Computed values

r²SCAN+rVV10 run on LaLuO3 crystallized in a perovskite lattice, (111) film at 0% biaxial strain, space group Pnma (remark: not checked against measurements) finished: effective coordination number (ECN) of lutetium = 6, maximum Lu displacement from the ideal position = 0.00 Å, maximum O displacement from the ideal position = 0.72 Å